DFT results

| crystal | system | functional | Δz(AlF, t = 86.9 fs) [angstrom] | Δz(AlF, t = 116.44 fs) [angstrom] |
|---|---|---|---|---|
| F,H-passivated AlN(10-10) (1 F per outermost Al, 1 H per outermost N) | recoil ejection of AlF from the surface, recoil: 14.74 eV to whole AlF, direction: outward normal, Al-N bonds to surface: 3, depth of group's Al below highest atom: 1.56 Å, cell: 0.93 nm², temperature: 0 K, one trajectory | r2SCAN molecular dynamics | 3.50 | 4.00 |